| compound | space group | theory | states at the Fermi level [per eV per atom] |
|---|---|---|---|
| GePbTe₃Tl | P2₁/m, No. 11 | r²SCAN+rVV10 | 0.15 |